Calculated properties

the aqueous equilibrium [Hg(CH3N5)(OH)(H2O)2]⁺ ⇌ [Hg(CH2N5)(OH)(H2O)] + H2O + H⁺, ligand, in any protonation state: 5-aminotetrazolate
functional: DLPNO-CCSD(T)/CBS//B3LYP-D4 plus ωB97M-V/SMD solvation with no outer waters and a literature proton hydration energy
remark: the same calculation in ωB97M-V/SMD missed its lab check; the method's mean absolute error on like measurements is 4.4 log units
−log K_a at 25 °C: -1.2

the aqueous equilibrium [Ba(C5H7O2)(H2O)7]⁺ + H2O ⇌ [Ba(C5H7O2)(OH)(H2O)7] + H⁺, ligand, in any protonation state: acetylacetonate
functional: r2SCAN-D4/SMD//B3LYP-D4 with no outer waters and a literature proton hydration energy
remark: the same calculation in ωB97M-V/SMD missed its lab check; the method's mean absolute error on like measurements is 4.0 log units
−log K_a at 25 °C: 14.2

ionization of [Ca(C6H4O2)(H2O)6] in water to its conjugate base [Ca(C6H4O2)(OH)(H2O)5]⁻ and H⁺, ligand, in any protonation state: catecholate
functional: r2SCAN-D4/SMD//B3LYP-D4 with no outer waters and a literature proton hydration energy
remark: the same calculation in ωB97M-V/SMD missed its lab check; the method's mean absolute error on like measurements is 4.0 log units
−log K_a at 25 °C: 16.2

acid dissociation [Au(C3H4N2)(H2O)]⁺ ⇌ [Au(C3H4N2)(OH)] + H⁺ in water, ligand, in any protonation state: imidazole
functional: r2SCAN-D4/SMD//B3LYP-D4 with 12 explicit outer waters
remark: the same calculation in ωB97M-V/SMD missed its lab check; the method's mean absolute error on like measurements is 2.6 log units
−log K_a at 25 °C: 2.4

H⁺ release in aqueous medium ([Sb(C6H6O7)(OH)] + H2O ⇄ [Sb(C6H4O7)(H2O)2]⁻ + H⁺), ligand, in any protonation state: citrate
functional: ωB97M-V/C-PCM//B3LYP-D4 with no outer waters and a literature proton hydration energy
remark: the same calculation in ωB97M-V/SMD missed its lab check
−log K_a at 25 °C: 5.7

ionization of [Ce(C10H13N2O8)(H2O)2] in water to its conjugate base [Ce(C10H12N2O8)(H2O)2]⁻ and H⁺, ligand, in any protonation state: ethylenediaminetetraacetate
functional: PBE0-D3(BJ)/SMD//B3LYP-D4 with no outer waters and a literature proton hydration energy
remark: the same calculation in ωB97M-V/SMD missed its lab check; the method's mean absolute error on like measurements is 4.1 log units
−log K_a at 25 °C: 2.7

formation of neutral [BaF(OH)(H2O)4] from [BaF(H2O)7]⁺ in aqueous solution with release of H⁺ and 2 H2O
functional: ωB97M-V/SMD//B3LYP-D4 with no outer waters and a literature proton hydration energy
remark: this method missed its lab check; the method's mean absolute error on like measurements is 4.1 log units
−log K_a at 25 °C: 16.3
ΔG°_rxn(25 °C): 93.0 kJ/mol

the aqueous equilibrium [Cd(C6H4O2)(H2O)3] ⇌ [Cd(C6H4O2)(OH)(H2O)]⁻ + H2O + H⁺, ligand, in any protonation state: catecholate
functional: r2SCAN-D4/SMD//B3LYP-D4 with no outer waters and a literature proton hydration energy
remark: the same calculation in ωB97M-V/SMD missed its lab check; the method's mean absolute error on like measurements is 4.0 log units
−log K_a at 25 °C: 11.4

aqueous deprotonation step [TaO(C3H2O4)(OH)2(H2O)]⁻ → [TaO(C3H2O4)(OH)3]²⁻ + H⁺, ligand, in any protonation state: malonate
functional: PBE0-D3(BJ)/SMD//B3LYP-D4 with no outer waters and a literature proton hydration energy
remark: the same calculation in ωB97M-V/SMD missed its lab check; the method's mean absolute error on like measurements is 4.1 log units
−log K_a at 25 °C: 9.5

the aqueous equilibrium [Hf(C2H3O2)2(OH)2(H2O)2] ⇌ [Hf(C2H3O2)2(OH)3(H2O)]⁻ + H⁺, ligand, in any protonation state: acetate
functional: r2SCAN-D4/SMD//B3LYP-D4 with 12 explicit outer waters
remark: the same calculation in ωB97M-V/SMD missed its lab check; the method's mean absolute error on like measurements is 2.6 log units
−log K_a at 25 °C: 4.6

equilibrium [Pb(C6H5O7)(H2O)2]⁻ ⇌ [Pb(C6H4O7)(H2O)]²⁻ + H2O + H⁺ in aqueous solution, ligand, in any protonation state: citrate
functional: ωB97M-V/C-PCM//B3LYP-D4 with no outer waters and a literature proton hydration energy
remark: the same calculation in ωB97M-V/SMD missed its lab check
−log K_a at 25 °C: 11.0

the aqueous equilibrium [Fe(C2H7O7P2)(H2O)5]⁺ ⇌ [Fe(C2H6O7P2)(H2O)4] + H2O + H⁺, ligand, in any protonation state: 1-hydroxyethane-1,1-diphosphonate
functional: r2SCAN-D4/SMD//B3LYP-D4 with 12 explicit outer waters
remark: the same calculation in ωB97M-V/SMD missed its lab check; the method's mean absolute error on like measurements is 2.6 log units
−log K_a at 25 °C: -0.8

the aqueous equilibrium [Cr(C2O4)(H2O)4]⁺ ⇌ [Cr(C2O4)(OH)(H2O)3] + H⁺, ligand, in any protonation state: oxalate
functional: r2SCAN-D4/SMD//B3LYP-D4 with 12 explicit outer waters
remark: the same calculation in ωB97M-V/SMD missed its lab check; the method's mean absolute error on like measurements is 2.6 log units
−log K_a at 25 °C: 2.8

the aqueous equilibrium [Zn(C2H3N3)2(H2O)4]²⁺ ⇌ [Zn(C2H2N3)(C2H3N3)(H2O)4]⁺ + H⁺, ligand, in any protonation state: 1,2,4-triazole
functional: ωB97M-V/C-PCM//B3LYP-D4 with no outer waters and a literature proton hydration energy
remark: the same calculation in ωB97M-V/SMD missed its lab check
−log K_a at 25 °C: 3.9

ionization of [Mn(C2H6O7P2)(H2O)4] in water to its conjugate base [Mn(C2H5O7P2)(H2O)4]⁻ and H⁺, ligand, in any protonation state: 1-hydroxyethane-1,1-diphosphonate
functional: ωB97M-V/SMD//B3LYP-D4 with no outer waters and a literature proton hydration energy
remark: this method missed its lab check; the method's mean absolute error on like measurements is 4.1 log units
−log K_a at 25 °C: 6.1
ΔG°_rxn(25 °C): 35.0 kJ/mol

the aqueous equilibrium [Pt(NO3)(H2O)3]⁺ ⇌ [Pt(NO3)(OH)(H2O)2] + H⁺, ligand, in any protonation state: nitrate
functional: LC-ωPBE-D3(BJ)/SMD//B3LYP-D4 with no outer waters and a literature proton hydration energy
remark: the same calculation in ωB97M-V/SMD missed its lab check; the method's mean absolute error on like measurements is 4.1 log units
−log K_a at 25 °C: 1.3